Computed values

Formula; Symmetry; Case; Functional; Remark; Result
tetragonal Hf5AlN4; I4/m; at 6 gigapascals; optB88-vdW; -; mean density of states in a window of roughly ±0.2 eV centred on EF 0.313 states/eV per atom
tetragonal Zr2Nb2Zn; I4/mmm; -; rev-vdW-DF2; -; mean density of states in a window of roughly ±0.2 eV centred on EF 1.020 states/eV per atom
ZrVSe2Te2; P3m1; -; r²SCAN+rVV10+SOC; -; "mean density of states in a window of roughly ±0.2 eV centred on EF 0.494 states/eV per atom; highest spin magnetic moment among all atomic sites 1.620 μB; largest orbital moment magnitude on any atom 0.051 μB"
tetragonal LaFeNiSi2; I-4m2; -; r²SCAN; -; mean density of states in a window of roughly ±0.2 eV centred on EF 0.629 states/eV per atom
tetragonal BaSr2Cd; I4/mmm; at the lattice parameters of BaSr2Zn; optB86b-vdW; -; mean density of states in a window of roughly ±0.2 eV centred on EF 0.947 states/eV per atom
tetragonal NbPd4; I4/m; -1.5% (001) biaxial strain; GGA-PBEsol; -; "mean density of states in a window of roughly ±0.2 eV centred on EF 0.811 states/eV per atom; E_strain 5.064 meV per atom; mean in-plane stress σ∥ (positive = tensile) -3.632 GPa"
CdAl5; P-1; -; LDA; doubtful: the cells may differ in a second way, such as a distortion that only some of them made, so their differences needn't come from the stated change; mean density of states in a window of roughly ±0.2 eV centred on EF 0.342 states/eV per atom
ScZr2Al6; P6/mmm; -; AM05; -; mean density of states in a window of roughly ±0.2 eV centred on EF 0.372 states/eV per atom
orthorhombic ZrSn2; Fddd; -; HSE06; -; mean density of states in a window of roughly ±0.2 eV centred on EF 0.303 states/eV per atom
monoclinic TaMnTe4; P2/m; -; r²SCAN+SOC; -; "mean density of states in a window of roughly ±0.2 eV centred on EF 0.406 states/eV per atom; highest spin magnetic moment among all atomic sites 3.895 μB; largest orbital moment magnitude on any atom 0.039 μB"
half-Heusler MgPtSb; F-43m; -1% biaxial strain in the (110) plane; r²SCAN-L; -; "mean density of states in a window of roughly ±0.2 eV centred on EF 0.413 states/eV per atom; average Fermi velocity 7.893 10⁵ m/s; E_strain 2.027 meV per atom; mean in-plane stress σ∥ (positive = tensile) -1.539 GPa"
tetragonal MgTi2Cr; P4/mmm; -; optB88-vdW; -; "mean density of states in a window of roughly ±0.2 eV centred on EF 1.065 states/eV per atom; average Fermi velocity 1.938 10⁵ m/s"